RPBE//r2SCAN+rVV10 predicts that the reaction La-O-H* + Zr(NMe2)4 → La-O-Zr(NMe2)3* + HNMe2 (next cycle's ligand exchange; following O-H* + LaCp3 → O-La(C5H5)2* + CpH and then O-La(C5H5)2* + H2O → O-La(C5H5)(OH)* + CpH and then O-La(C5H5)(OH)* + H2O → O-La(OH)2* + CpH; the grafted La is bonded to two O and two OH of the surface) on α-cristobalite SiO2(101) with a single-silanol surface concentration of 4.9 × 10¹⁴ cm⁻² (slab area 1.63 nm² per cell) (remark: not checked against measurements; includes a rearrangement of the surface; other bonds change too; the starting surface has a lower form) has an adsorption energy prior to reaction (negative values indicate binding) of -0.38 eV.
r2SCAN predicts that CdSe:Cl (wurtzite, P63mc) with Cl_Se on 6.25% of the Se sublattice, 1.1×10²¹ cm⁻³ (non-SOC calculation, ordered array of charge-neutral dopants, undoped r2SCAN+rVV10 cell parameters) (remark: not checked against measurements) has a doped-to-undoped band velocity ratio at the Fermi surface, corrected for supercell band folding of 0.98, a retained spectral weight (unfolded band, Fermi surface) of 89 %, a Cl band character at E_F of 5.0 % and a Fermi-surface band character from the original atom on the dopant site, before substitution of 3.4 %.
HSE06//r2SCAN+rVV10 predicts that the removal of one surface atom as CF4(g) on 4H-SiC(000-1)–H (one H per topmost C) after F substitution at 6.1 sites per nm² (0.98 nm^2 surface supercell) (remark: not checked against measurements; a rebuilt layer, which a real surface needn't reach; an upper bound; on the hexagonally stacked one of this polytype's two terraces) has an energy of removal at the most favourable site found, using surface ligands where any are needed of 14.09 eV.
PBEsol on r2SCAN geometries predicts that Os on C's site in WC (P-6m2) (remark: not checked against measurements) has a dissolution energy of Os with bulk Os and diamond as reference states of 8.75 eV.
DD-PBE0 on HSE06 geometries gives the Hf-Be pair (Hf_Al–Be_Al) in wurtzite aluminium nitride (charge -1, spin 1/2, about C1 symmetry, nucleus: Hf with 5 N at 2.00 to 2.74 Å, part of the defect and with the most spin) a N↑ − N↓ in the atom's Voronoi cell of 0.390 electrons.
DLPNO-CCSD(T)/CBS//B3LYP-D4 plus ωB97M-V/SMD solvation gives the aqueous reaction H2O2 + H4O4Si2 (SMILES O[Si]1(O)O[SiH2]O1) → Si(OH)2(OOH)(OSiH2OH) (undissociated molecules at 1 mol/L in pure water, no explicit solvent) (remark: checked against only a few measurements) a Gibbs free energy of reaction at 25 °C of -57.5 kJ/mol.
r2SCAN gives a Zn atom (with a share of the trapped electrons; neighbours O at 1.94, 1.97 and 2.12 Å; nearest metal In at 2.64 Å; 4.17 Å from the defect) at interstitial H (charge -1; as a hydroxyl; nearest metals Zn at 2.2 Å, Zn at 2.4 Å, Zn at 2.5 Å, In at 2.7 Å and In at 2.7 Å) in amorphous In-Zn oxide (In:Zn = 1:2) (remark: not checked against measurements; a learned potential made the glass; metals trap two of the electrons, and in HSE06 such forms are almost never as stable as charge +1; includes a lasting rearrangement of the glass; without the cell's charged background, about 0.2 eV higher per unit of positive charge; with the core hole its sign may differ) an initial-state Zn 1s core-level shift (CLS) from the mean Zn binding energy in the defect-free film of 1.01 eV and a Zn 1s binding energy shift in the initial-state approximation, relative to the same atom without the defect of 1.06 eV.
harmonic transition-state theory on RPBE//rev-vdW-DF2 predicts that MoI4* + SiI3* → MoI3* + SiI4* on Si-terminated h-MoSi2(10-11) (remark: the surface itself rearranges) has a log₁₀(k_−1/s⁻¹), reverse step, per site with θ = 1 for each reacting adsorbate, T = 300 °C of 3.9.
r2SCAN+rVV10 predicts that one Xe atom in amorphous SiBCN with 8% H (modelled as Si28B24N54C8H10) (at one cell's bottleneck, in a ring of 8 Si, 3 B and 11 N atoms, centred 1.71 Å from the nearest atom of the undisturbed glass, closest contact Xe to H 2.51 Å, at the transition state) (remark: the glass is a bond-switching model) has a q_Bader(Xe) of 0.04 e, a maximum atomic displacement of the glass of 1.24 angstrom and a host strain energy of 1.43 eV.
r2SCAN on HSE06 geometries predicts that Se on Si's site next to Sn on Si's site in diamond cubic Si (Fd-3m) (charge +1, spin 1/2, about C3v symmetry, nucleus: Se with 3 Si at 2.51 Å and 1 Sn at 2.71 Å, part of the defect, 2.51 Å from the atom with the most spin) (remark: probably depends on the cell's size) has a N↑ − N↓ in the atom's Voronoi cell of 0.023 electrons.
PBEsol on HSE06 geometries gives the C-C pair (C_N–C_N) in cubic boron nitride (q = -1, S = 1/2, approximately C_2v symmetry) a combined contribution of all boron atoms to the net spin magnetisation of 0.28 electrons, a combined contribution of all carbon atoms to the net spin magnetisation of 0.44 electrons and a combined contribution of all nitrogen atoms to the net spin magnetisation of 0.28 electrons.
harmonic transition-state theory on r2SCAN+rVV10//rev-vdW-DF2 gives the reaction Al(CH2CHCH2)(N(CH3)2)2* → Al(N(CH3)2)2* + CH2CHCH2* on Al-terminated Ni2Al3(10-11) (remark: the same calculation in rev-vdW-DF2 missed its lab check on barriers; the barrier may be too low, as DFT didn't follow the whole path; the barrier may be far too high, as the path may not begin at the reactant's lowest pose) a log10 of the forward rate coefficient in s⁻¹ at 200 °C of 6.1, a log10 of the forward rate coefficient in s⁻¹ at 300 °C of 7.5, a log10 of the forward rate coefficient in s⁻¹ at 400 °C of 8.5, a log₁₀(k_−1/s⁻¹), reverse step, per site with θ = 1 for each reacting adsorbate, T = 300 °C of 4.1 and a base-10 logarithm of the reactive sticking coefficient at 300 °C of 0.0.
DLPNO-CCSD(T)/CBS//B3LYP-D4 plus ωB97M-V/SMD solvation gives the aqueous-phase attack of the OH⁻ ion that cleaves the Si–N bond of SiF3-N(SiH3)2 (a cluster representing silicon nitride) (2 added explicit waters, c(etchant) = 1 mol/L, along the associative path) (remark: this method missed its lab check; ωB97M-V's Si-N barriers are far below those from measured etch rates) an effective activation Gibbs energy at 25 °C (maximum rise above the lowest preceding minimum, reactants included) of 83.2 kJ/mol and a log10(k_Eyring/s⁻¹) per bond at 25 °C with 1 mol/L etchant of -1.8.
HSE06 predicts that the vacancy-Hf pair (V_In–Hf_In) in bixbyite diindium trioxide (Ia-3) (charge -1, spin 1/2, on the In site with 6 O at a mean 2.18 Å and the In site with 6 O at a mean 2.19 Å, about C1 symmetry, nucleus: O with 4 In at 2.14 to 2.27 Å, 2.67 Å from the atom with the most spin) (remark: this charge is never the stable one) has a smallest-magnitude principal value of the ¹⁷O hyperfine tensor of 3.41 MHz, an intermediate-magnitude principal value of the ¹⁷O hyperfine tensor of 3.78 MHz, a ¹⁷O A-tensor eigenvalue of largest magnitude of -18.6 MHz and a core-polarization contribution to the ¹⁷O isotropic hyperfine coupling constant of 5.96 MHz.
r2SCAN gives an O atom (bonded to 2 Ga and 1 Zn; 2.95 Å from the defect) at an O vacancy holding two H (charge 0; as two H on metals; the missing O was bonded to 3 Ga; nearest metals Ga at 1.8 Å, Ga at 2.1 Å, Ga at 2.2 Å, Ga at 3.1 Å and Zn at 3.4 Å) in amorphous Ga-Zn oxide (Ga:Zn = 5:1) (remark: such values missed their lab check; a learned potential made the glass) a ¹⁷O quadrupolar coupling constant C_Q of 6.13 MHz and an electric field gradient asymmetry parameter of 0.44.
TASK on r2SCAN geometries predicts that S-substituted AlP (F-43m, 1.56% S occupancy on the P site, 3.8×10²⁰ cm⁻³) (periodic neutral impurities, r2SCAN lattice of the undoped host, spin-orbit coupling neglected) (remark: the same calculation in HSE06 missed its lab check) has a theoretical change in E_g on adding as many electrons to the undoped host in jellium of -0.026 eV, an electron optical mass in the jellium-doped pure host at equal carrier density of 0.371 m_e and an unscreened ħω_p (undoped host, same electron count, jellium background) of 1.19 eV.
HSE06 gives a Si atom (bonded to 3 O at 1.60 to 1.61 Å and 1 F at 1.60 Å; bonded to the added F; 2.6 Å into the amorphous SiO2 from the interface at the Si face (0001) of 4H-SiC) at an O vacancy with added F (charge 0; spin moment 1 μB; 1.0 Å into the amorphous SiO2 from the interface at the Si face (0001) of 4H-SiC) in a stack of 4H-SiC/SiO2 heterostructure formed on the polar faces (remark: one small model of the interface) a net charge on Si from ground-state IAO population analysis of 1.89 e.
ωB97M-V/SMD//B3LYP-D4 predicts that the aqueous cleavage of the Si-O bond of Si-OH at a corner of the cube Si8O12, whose other corners bear H (a cluster model of SiO2) by water (associative route in pure H₂O, 3 explicit waters in addition to the reactants) (remark: this method missed its lab check) has a reactant-complex free energy at 25 °C, referenced to the free reactants of 15.5 kJ/mol, a Gibbs energy of activation Δ‡G for TS1 measured from the isolated reactants (formation of the Si-O bond, 25 °C) of 55.3 kJ/mol, a free energy of intermediate 1 (adduct) at 25 °C with respect to the separated reactants of 54.8 kJ/mol, a second-intermediate free energy referenced to the free reactants (adduct, 25 °C) of 97.5 kJ/mol, a ΔG(INT3, adduct) vs. separated reactants at 25 °C of 52.3 kJ/mol and a G(TS4) − G(separated reactants) for Si-O cleavage at 25 °C of 56.3 kJ/mol.
PBEsol gives the band of the antisymmetric N-H stretch of weakly hydrogen-bonded NH2 bonded to Si (one mode per cell) at the reacting site after the step N-H* + HfCl4 → N-HfCl3* + HCl on amorphous Si3N4 with surface NH2 (4.3 nm⁻²) and NH (4.3 nm⁻²) (supercell cross-section 1.2 nm²) (remark: such values missed their lab check in r2SCAN+rVV10; one small patch, and a learned potential made the glass; the product may have lower forms) a harmonic vibrational frequency of 3474 cm⁻¹.
r2SCAN+rVV10 predicts that the reaction Al-O + HF → Al-F + H-O of one molecule with one Al-O bond in amorphous MgAl2O4 (at one 1.75 Å bond picked for a low product, with the attacked Al bonded to 4 O, and the leaving O to 2 Al and 1 Mg at angles of 96° and 132° to the bond) (remark: this method missed its lab check on reaction energies; a learned potential made the glass; other bonds change too; the search is unsure in glasses with a metal; the molecule falls apart with no barrier; the attacked bond doesn't fully break; includes a lasting rearrangement of the glass) has an energy of the product minus that of the free molecule plus the empty glass of -2.19 eV.
r2SCAN with HSE06 band edges predicts that Nb on Zr's site in ZrSiO4 (I41/amd) (remark: this method missed its lab check on levels) has a ZPL position for hole capture by a center of charge 0 of 3.98 eV, a lattice reorganization energy λ (h⁺ capture, initial q = 0) of 0.77 eV, an average vibrational quantum for hole capture by a center of charge 0 of 95 meV, a lower bound on the HR factor for hole capture at charge 0 of 8.1, a ΔE_b (classical, nonradiative hole capture, q = 0) of 3.34 eV and a PL band width W(300 K) for hole capture by the 0 state of 0.66 eV.
rev-vdW-DF2 predicts that an ordered monolayer of the phosphonic acid C4H11O3P (R-PO(OH)2 → RPO3* + H2, R = butyl) on clean Pt(111) single-crystal surface (surface density 3.75 molecules per nm², 1 in each cell) (remark: this kind of calculation missed its lab check; such changes were mostly too negative) has a work function change upon coating of -1.43 eV.
ωB97M-V/SMD//B3LYP-D4 predicts that the aqueous cleavage of the Si-C bond of SiF3-CH2Cl (a cluster model of a low-k film, as made or after a plasma) by water (associative route in pure H₂O, 3 explicit waters in addition to the reactants) (remark: this method missed its lab check) has a gas-phase electronic contribution to ΔG‡ at 25 °C of 145.1 kJ/mol, a continuum solvation contribution to the Gibbs energy of activation at 25 °C of -52.1 kJ/mol, a contribution of the zero-point energy change to the free energy of activation at 25 °C of -3.9 kJ/mol, a ΔH‡_thermal (25 °C, excl. ZPE) of -1.1 kJ/mol and an entropic contribution (−TΔS‡) to the Gibbs free energy of activation at 25 °C of 46.8 kJ/mol.
PBEsol on rescaled r2SCAN geometries gives a neutral Ni-site vacancy (V_Ni) in nickel disilicide (Fm-3m) (μ_Ni taken from the elemental phase) (remark: not checked against measurements) a formation energy E_f of 2.39 eV.
r2SCAN predicts that Ar migration in bulk Rh (remark: this method missed its lab check) has a sum of migration energy and any defect formation energy of 2.72 eV.
r2SCAN gives a single interstitial Ta atom in a-Ni50Ta50 (initial guess: largest voids, structure relaxed, mean across sites) (remark: this method missed its lab check; a learned potential made the glass; some hops don't start from their lowest state; single hops understate the barrier to diffusion) a minimum single-hop barrier of 1.19 eV.
r2SCAN + transition-state theory gives interstitial H in amorphous In-Ga-Zn oxide (In:Ga:Zn = 3:1:2) (168-atom sample no. 3) (remark: a learned potential made the glass; not checked against measurements) a ratio of proton to deuteron diffusivity at 100 °C of 3.0, a ratio of proton to deuteron diffusivity at 200 °C of 2.1, a ratio of proton to deuteron diffusivity at 300 °C of 1.8 and a ratio of proton to deuteron diffusivity at 400 °C of 1.7.
harmonic transition-state theory on r2SCAN+rVV10//rev-vdW-DF2 gives the reaction Ni(CH2CHCH2)(Cp)* → Ni(cyclo[CCHCHCHCH])(CH2CHCH2)* + H* on Al/Ni-terminated NiAl(110) (remark: the same calculation in rev-vdW-DF2 missed its lab check on barriers; an adsorbate's ring lies on the surface, and has nearly left its metal) a log₁₀(k_−1/s⁻¹), reverse step, per site with θ = 1 for each reacting adsorbate, T = 300 °C of -2.3.
ωB97M-V/SMD//B3LYP-D4 gives neutral Al–P bond hydrolysis in Al(OH)2(H2O)–PH2 (AlP cluster model) in water (hydrolytic cleavage in neat water with 3 additional explicit waters) (remark: this method missed its lab check; the metal has fewer neighbors than in many solids, so may react far more easily than its film; the metal may hold too few waters; ωB97M-V's barriers on metals are below measured ones) a gas-phase electronic contribution to ΔG‡ at 25 °C of 121.2 kJ/mol, a continuum solvation contribution to the Gibbs energy of activation at 25 °C of -72.6 kJ/mol, a contribution of the zero-point energy change to the free energy of activation at 25 °C of -4.6 kJ/mol, a ΔH‡_thermal (25 °C, excl. ZPE) of -2.0 kJ/mol and an entropic contribution (−TΔS‡) to the Gibbs free energy of activation at 25 °C of 5.5 kJ/mol.
transition-state theory on RPBE with PBEsol's prefactor gives an isolated gold adatom on the (0001) surface of titanium subjected to 1.5% tensile biaxial strain (remark: not checked against measurements; only a scale, as the barrier is under 3 kT) a single-path hopping rate in the most favourable direction at 250 °C of 1.5e+11 s⁻¹ and a single-path hopping rate in the most favourable direction at 400 °C of 2.5e+11 s⁻¹.
r2SCAN ΔSCF predicts that B-site Be (Be_B) in cubic boron monoarsenide (F-43m) (charge -1, atom: As with 3 B at 2.06 Å and 1 Be at 2.13 Å, 2.1 Å from the defect) (remark: such values missed their lab check; one k-point can split like atoms by about 0.3 eV) has an As 3d core-level shift (CLS) referenced to the ideal bulk crystal of -1.04 eV, an As 3d BE shift due to initial-state effects, relative to the perfect lattice of -1.08 eV and a final-state term of the As 3d CLS (referenced to the defect-free bulk) of 0.04 eV.
one-shot HSE06 on r2SCAN+rVV10 orbitals and geometries gives a freestanding ZnO thin film with (110) surfaces and 10 cation layers derived from the Fm-3m rocksalt structure ((2×2) surface cell of 51 Å², 5 H2O adsorbed per side) (remark: not checked against measurements; some molecules are loosely bound and turn easily; sensitive to the arrangement of H; the k-mesh can miss a band edge) a depth of the bulk conduction band minimum below the mean vacuum level of the two faces of 3.53 eV.